compound	space group	theory	result
Li2NiO2	Immm	r²SCANh	computed minimum direct energy gap 3.20 eV; calculated density 3.80 g/cm³; decomposition energy (negative if stable) 30 meV/atom
Ti₃V₂Os₃	R3̄m, no. 166	OFR2	E_f -0.6 eV/atom